Calculated properties

crystal & symmetry & system & method & remark & result \\
\hline
one Li atom on free-standing monolayer 1T-SnS2 with two S vacancies, one in each face and as close as they can be & - & where it lands & r2SCAN+rVV10 & - & atoms-in-molecules (AIM) charge on Li 0.91 e; Hirshfeld atomic spin moment, Li 0.00 μB; total magnetic moment 1 μB; shortest Li-S distance 2.41 Å \\
lithium interstitial in amorphous La$_{2}$O$_{3}$ & - & q = +1 e, averaged over the simulation cells & r2SCAN meta-GGA & a learned potential made the glass & Bader charge of lithium (Li) at the saddle point of the diffusion hop 0.88 e; total magnetization at the diffusion saddle point 0 μB; closest-atom distance from Li in the transition-state configuration for migration 1.80 Å; elastic strain energy of the glass network at the migration transition state 0.76 eV \\
lithium interstitial in amorphous SiO$_{2}$ & - & q = +1 e, averaged over the simulation cells & r2SCAN meta-GGA & a learned potential made the glass & Bader charge of Li in the initial state of the migration 0.92 e; total magnetization at the starting point of the migration path 0 μB; NN distance of Li (initial state, IS, of the migration path) 1.94 Å; host strain energy at the start of the migration path 0.53 eV \\
single Li atom on freestanding 1H-MoS$_{2}$ monolayer with two adjacent S column vacancies (four S atoms missing) & - & at its adsorption site & r2SCAN+rVV10 & - & atoms-in-molecules (AIM) charge on Li 0.92 e; Hirshfeld atomic spin moment, Li 0.00 μB; total magnetic moment 1 μB; shortest Li-S distance 2.50 Å; shortest Li-Mo distance 2.95 Å \\
Ta & Im-3m & Li on Ta's site at the coherent twin boundary on (112), after sliding sideways from the ideal structure & r2SCAN meta-GGA & - & Bader charge of Li at the site nearest the fault plane 0.82 e; nearest-neighbour distance of Li at the site closest to the fault plane 2.813 Å; lithium Bader net charge away from the fault (bulk-like site) 0.82 e; nearest-neighbor distance of Li far from the fault 2.843 Å; V$_{rel}$ (far from the fault) -3.0 Å³ \\
BN & F$\bar{4}$3m & Li interstitial at the (111) coherent twin boundary, rotation-type twin, total supercell charge +1 & r2SCAN meta-GGA & - & Bader charge of Li at the lowest-energy site in the fault 0.83 e; nearest-neighbor distance of Li at the most stable fault site 1.711 Å; lithium Bader net charge away from the fault (bulk-like site) 0.81 e; nearest-neighbor distance of Li far from the fault 1.617 Å \\
Ta$_{2}$N & P$\bar{3}$1m & interstitial Li (Li$_{\mathrm{i}}$) diffusion & r2SCAN meta-GGA & - & lithium Bader net charge in the minimum-energy state 0.73 e; magnetic moment of Li in the lowest-energy state 0.0 μB; relaxation volume Ω$_{rel}$ of the lowest-energy state 6.5 Å³; closest Li-N contact in the lowest-energy structure 2.18 Å; closest Li-Ta contact in the lowest-energy structure 2.23 Å \\
CoSi$_{2}$ & Fm$\bar{3}$m & interstitial Li (Li$_{\mathrm{i}}$) diffusion & r2SCAN meta-GGA & - & Q$_{B}$(Li, TS) from Bader charge analysis 0.83 e; m_Li at the TS 0.0 μB; relaxation volume at the saddle point 11.6 Å³; d$_{min}$(Li-Si) at the TS 2.39 Å; d$_{min}$(Li-Co) at the TS 2.58 Å \\